- clean (110)-oriented InP surface, surface P atom (bonded to 3 In, and to Si of the adsorbate; 0.3 Å below the adsorbate-free surface's top heavy atom) beside the adsorbed product of the step Si2Cl6 → SiCl3* + SiCl3* (SiCl3 = trichlorosilyl), surface coverage 0.68 nm⁻²: r²SCAN on r²SCAN+rVV10 geometries (remark: the product may have lower forms) Bader effective charge of phosphorus in the ground state -1.17 e, Bader charge of P with the core hole (hole charge included) -1.12 e